HSE06, of the electrons alone, at long wavelengths run on CsClF4 (space group I4/mcm) finished: birefringence = 0.099, refractive index = 1.453
r2SCAN, of the electrons alone, at long wavelengths run on Zr(OH)2F2·5H2O (space group P-1) finished: birefringence = 0.064, refractive index = 1.546
r2SCAN, of the electrons alone, at long wavelengths run on LiSrP (space group P-6m2) finished: birefringence = 0.267, refractive index = 2.659
HSE06, of the electrons alone, at long wavelengths run on Li3ClF6 (space group C2/m) finished: birefringence = 0.219, refractive index = 1.509